Calculated properties

Crystal  Case  Theory  Remark  Result
Mo(CO)6 on fluorinated r-TiO2(110) with terminal and bridging F densities of 5.2 and 5.2 nm⁻²  adsorbed without dissociation, 0.87/nm²  r2SCAN+rVV10  the gap nearly closes, so it's sensitive to the cell and method; the surface is metastable, as it has a lower form  deformation energy of the surface 0.01 eV; deformation energy of the adsorbate 0.01 eV; interaction energy of the deformed adsorbate and surface -0.52 eV; nonlocal dispersion term of the adsorption energy -0.35 eV
SiHMe3 adsorbed on bare Cu2O(111)  coverage 0.81 per nm², intact  r2SCAN+rVV10  at best metastable, as a reacted form is lower in r2SCAN+rVV10  deformation energy of the surface 0.18 eV; deformation energy of the adsorbate 0.18 eV; interaction energy of the deformed adsorbate and surface -1.52 eV; nonlocal dispersion term of the adsorption energy -0.36 eV
MeOH adsorbed on α-quartz SiO2(0001) with 9.7 F per nm²  coverage 0.70 per nm², intact  r2SCAN+rVV10  -  deformation energy of the surface 0.73 eV; deformation energy of the adsorbate 0.02 eV; interaction energy of the deformed adsorbate and surface -1.23 eV; nonlocal dispersion term of the adsorption energy -0.17 eV; zero-point energy change on adsorption 0.10 eV; highest harmonic wavenumber of the adsorbate 3728 cm-1
EtSH adsorbed on bare monoclinic ZrO2(001)  coverage 0.93 per nm², intact  r2SCAN+rVV10  the surface is metastable, as it has a lower form; at best metastable, as a reacted form is lower in r2SCAN+rVV10  deformation energy of the surface 0.16 eV; deformation energy of the adsorbate 0.05 eV; interaction energy of the deformed adsorbate and surface -1.40 eV; nonlocal dispersion term of the adsorption energy -0.29 eV
O$_{2}$ adsorbed on monolayer MoSe$_{2}$ (freestanding)  coverage 0.66 per nm², intact  r2SCAN+rVV10  at best metastable, as a reacted form is lower in r2SCAN+rVV10  deformation energy of the surface 0.00 eV; deformation energy of the adsorbate 0.00 eV; interaction energy of the deformed adsorbate and surface -0.11 eV; nonlocal dispersion term of the adsorption energy -0.08 eV; zero-point energy change on adsorption 0.01 eV; highest harmonic wavenumber of the adsorbate 1619 cm-1
bare m-HfO$_{2}$(-111) with adsorbed Cr(CO)$_{6}$  coverage 0.76 per nm², intact  r2SCAN+rVV10  -  deformation energy of the surface 1.67 eV; deformation energy of the adsorbate 2.26 eV; interaction energy of the deformed adsorbate and surface -5.51 eV; nonlocal dispersion term of the adsorption energy -0.65 eV
MoOCl$_{4}$ adsorbed on the clean, buckled-dimer Ge(100)-p(2×2) surface  coverage 0.78 per nm², intact  r2SCAN+rVV10  at best metastable, as a reacted form is lower in r2SCAN+rVV10  deformation energy of the surface 1.13 eV; deformation energy of the adsorbate 0.96 eV; interaction energy of the deformed adsorbate and surface -4.71 eV; nonlocal dispersion term of the adsorption energy -0.51 eV; zero-point energy change on adsorption 0.00 eV; highest harmonic wavenumber of the adsorbate 1077 cm-1
HBr adsorbed on Si(111), with one F on each top Si atom  coverage 0.87 per nm², intact  r2SCAN+rVV10  an idealized termination  deformation energy of the surface 0.01 eV; deformation energy of the adsorbate 0.00 eV; interaction energy of the deformed adsorbate and surface -0.13 eV; nonlocal dispersion term of the adsorption energy -0.09 eV; zero-point energy change on adsorption 0.02 eV; highest harmonic wavenumber of the adsorbate 2628 cm-1
MeOH adsorbed on β-Si3N4(10-10) with 4.5 NH2 and 4.5 NH per nm²  coverage 0.76 per nm², intact  r2SCAN+rVV10  -  deformation energy of the surface 0.12 eV; deformation energy of the adsorbate 0.02 eV; interaction energy of the deformed adsorbate and surface -0.82 eV; nonlocal dispersion term of the adsorption energy -0.19 eV; zero-point energy change on adsorption 0.05 eV; highest harmonic wavenumber of the adsorbate 3257 cm-1
octafluorocyclobutane adsorbed on GaN(0001), with OH on three in four of the top Ga atoms and H2O on the rest  coverage 0.95 per nm², intact  r2SCAN+rVV10  the slab has an unscreened polarization field; the surface is metastable, as it has a lower form  deformation energy of the surface 0.01 eV; deformation energy of the adsorbate 0.01 eV; interaction energy of the deformed adsorbate and surface -0.43 eV; nonlocal dispersion term of the adsorption energy -0.27 eV
N2H4 adsorbed on bare Al(111)  coverage 0.91 per nm², intact  r2SCAN+rVV10  -  deformation energy of the surface 0.08 eV; deformation energy of the adsorbate 0.13 eV; interaction energy of the deformed adsorbate and surface -1.14 eV; nonlocal dispersion term of the adsorption energy -0.17 eV; zero-point energy change on adsorption 0.06 eV; highest harmonic wavenumber of the adsorbate 3466 cm-1
InMe3 adsorbed on zinc-blende ZnS(110), with one H2S for each top Zn, a third of them split into SH and H  coverage 0.82 per nm², intact  r2SCAN+rVV10  -  deformation energy of the surface 0.08 eV; deformation energy of the adsorbate 0.11 eV; interaction energy of the deformed adsorbate and surface -1.05 eV; nonlocal dispersion term of the adsorption energy -0.33 eV
C5H5N on a pristine NiO(100) surface  coverage 0.73 per nm², intact  r2SCAN+rVV10  no Hubbard U  deformation energy of the surface 0.14 eV; deformation energy of the adsorbate 0.02 eV; interaction energy of the deformed adsorbate and surface -1.42 eV; nonlocal dispersion term of the adsorption energy -0.32 eV
SiHMe3 adsorbed on bare Ta(110)  coverage 0.81 per nm², intact  r2SCAN+rVV10  at best metastable, as a reacted form is lower in r2SCAN+rVV10  deformation energy of the surface 0.05 eV; deformation energy of the adsorbate 0.10 eV; interaction energy of the deformed adsorbate and surface -1.00 eV; nonlocal dispersion term of the adsorption energy -0.36 eV
EtSH adsorbed on InP(100)-(2×2), ending in P dimers with one H each  coverage 0.72 per nm², intact  r2SCAN+rVV10  -  deformation energy of the surface 0.03 eV; deformation energy of the adsorbate 0.00 eV; interaction energy of the deformed adsorbate and surface -0.57 eV; nonlocal dispersion term of the adsorption energy -0.29 eV
Ta(NtBu)(NEt2)3 adsorbed on bare hexagonal La2O3(0001)  coverage 0.62 per nm², intact  r2SCAN+rVV10  -  deformation energy of the surface 0.86 eV; deformation energy of the adsorbate 2.54 eV; interaction energy of the deformed adsorbate and surface -5.26 eV; nonlocal dispersion term of the adsorption energy -1.42 eV
SiH$_{2}$Cl$_{2}$/Ru(10-10), clean surface  coverage 1.09 per nm², intact  r2SCAN+rVV10  at best metastable, as a reacted form is lower in r2SCAN+rVV10  deformation energy of the surface 0.03 eV; deformation energy of the adsorbate 0.03 eV; interaction energy of the deformed adsorbate and surface -1.17 eV; nonlocal dispersion term of the adsorption energy -0.45 eV; zero-point energy change on adsorption 0.01 eV; highest harmonic wavenumber of the adsorbate 2266 cm-1
CF$_{2}$ adsorbed on fluorinated wurtzite ZnO(0001), with 5.6 bridging F per nm²  coverage 0.92 per nm², intact  r2SCAN+rVV10  the slab has an unscreened polarization field; a bond of the surface opens  deformation energy of the surface 1.72 eV; deformation energy of the adsorbate 0.68 eV; interaction energy of the deformed adsorbate and surface -4.71 eV; nonlocal dispersion term of the adsorption energy -0.23 eV; zero-point energy change on adsorption 0.09 eV; highest harmonic wavenumber of the adsorbate 1165 cm-1
CO$_{2}$ on unpassivated In$_{0.5}$Ga$_{0.5}$As(110)  coverage 0.69 per nm², intact  r2SCAN+rVV10  the alloy is an ordered stand-in  deformation energy of the surface 0.01 eV; deformation energy of the adsorbate 0.00 eV; interaction energy of the deformed adsorbate and surface -0.36 eV; nonlocal dispersion term of the adsorption energy -0.15 eV; zero-point energy change on adsorption 0.01 eV; highest harmonic wavenumber of the adsorbate 2383 cm-1
aniline adsorbed on bare WC(0001), ending in W  coverage 1.14 per nm², intact  r2SCAN+rVV10  -  deformation energy of the surface 0.25 eV; deformation energy of the adsorbate 1.43 eV; interaction energy of the deformed adsorbate and surface -5.01 eV; nonlocal dispersion term of the adsorption energy -0.83 eV
hexafluorobutadiene adsorbed on bare Cu(100)  coverage 0.99 per nm², intact  r2SCAN+rVV10  -  deformation energy of the surface 0.10 eV; deformation energy of the adsorbate 3.64 eV; interaction energy of the deformed adsorbate and surface -5.00 eV; nonlocal dispersion term of the adsorption energy -0.59 eV
CH$_{4}$ on unpassivated TiC(100)  coverage 0.82 per nm², intact  r2SCAN+rVV10  -  deformation energy of the surface 0.00 eV; deformation energy of the adsorbate 0.00 eV; interaction energy of the deformed adsorbate and surface -0.19 eV; nonlocal dispersion term of the adsorption energy -0.12 eV; zero-point energy change on adsorption 0.03 eV; highest harmonic wavenumber of the adsorbate 3147 cm-1
MoCl$_{5}$ adsorbate on a hydroxylated Y$_{2}$O$_{3}$(111) surface (bixbyite structure) with a bridging OH coverage of 3.1 per nm²  coverage 0.52 per nm², intact  r2SCAN+rVV10  at best metastable, as a reacted form is lower in r2SCAN+rVV10; a bond of the surface opens  deformation energy of the surface 2.52 eV; deformation energy of the adsorbate 1.95 eV; interaction energy of the deformed adsorbate and surface -8.46 eV; nonlocal dispersion term of the adsorption energy -0.55 eV; zero-point energy change on adsorption 0.03 eV; highest harmonic wavenumber of the adsorbate 752 cm-1
CO adsorbed on fluorinated α-Al$_{2}$O$_{3}$(0001) with 5.1 terminal F and 5.1 bridging F per nm²  coverage 0.73 per nm², intact  r2SCAN+rVV10  -  deformation energy of the surface 0.39 eV; deformation energy of the adsorbate 0.00 eV; interaction energy of the deformed adsorbate and surface -0.83 eV; nonlocal dispersion term of the adsorption energy -0.13 eV; zero-point energy change on adsorption 0.06 eV; highest harmonic wavenumber of the adsorbate 2269 cm-1